According to PET-OMat-S (machine-learned potential), a (110)-oriented surface of Hf<sub>3</sub>TaFe<sub>4</sub> (space group #123) (4.3 Å thick layer) has a specific surface energy of 2.01 J/m2.

According to HSE12s, the (010) surface of Pb5Sn2S7 (space group P-1) (13.0 Å film) has an ionisation energy of 4.57 eV.

At the HSE level, the (11-20) surface of Ru2CoNi (space group R-3m) (7.8 Å film) (remark: doubtful) shows a vacuum work function of 4.22 eV.

According to vdW-DF3-opt1, Zr<sub>2</sub>Ta<sub>2</sub>Se<sub>7</sub>S (space group #156) (distant pair) has a near-Fermi-level density of states (DOS, window half-width ≈ 0.4 eV) of 0.384 states/eV per atom.

According to GGA-PBEsol, a neutral magnesium vacancy (next to 2 Al, 8 Mg and 2 Zn) in Mg<sub>6</sub>ZnAl (space group #12) (32-atom simulation cell, with respect to the elemental phases) (remark: doubtful) has a formation energy E<sub>f</sub> of 0.79 eV.

According to GGA-PBEsol, a freestanding sheet of InGa<sub>2</sub>V<sub>3</sub>C<sub>3</sub>Ge<sub>3</sub> has a near-Fermi-level density of states (DOS, window half-width ≈ 0.4 eV) of 0.512 states/eV per atom.

At the MACE-MPA-0+D3(BJ) (machine-learned potential) level, Be<sub>2</sub>GeSiAs<sub>2</sub>P<sub>2</sub> (space group #1) shows a polycrystalline transverse sound velocity of 3.572 km s⁻¹ and a Debye characteristic temperature from elastic data of 453.9 K.

According to PET-MAD-S 1.6 (machine-learned potential), the (110) surface of Sc4WRu5 (space group P4/mmm) (6.6 Å film) has a specific surface energy of 2.36 J/m2.